| Compound | Space group | Functional | Volume [Å³ per atom] |
|---|---|---|---|
| cubic zinc fluorozirconate | - | DFT (PBE) | 16.9 |
| monoclinic Cr2FeO8Tl | C2/m, no. 12 | r2SCAN+U | 15.6 |
| orthorhombic AlBr2NaS | Ima2, no. 46 | r2SCAN meta-GGA | 28.0 |
| cubic Ba2HfO6Sn | Fm-3m, no. 225 | r2SCANh | 14.2 |